Calculated properties

Compound & Space group & Method & Formation energy from the elements [eV per atom] \\
\hline
Mg$_2$SiTe$_3$Se & #8 & PBEsol & -0.54 \\